Formula, Space group, System, Functional, Remark, Emission width at 0 K (hole capture at charge 0) [eV]
monoclinic HfO2, P21/c, "Ti on Hf's site next to a vacancy of O, on the O site with 3 Hf neighbours at a mean 2.08 Å, net spin 1 μB at charge +1 and 2 μB at charge 0", HISS, the host also self-traps holes; such values missed their lab check, 0.52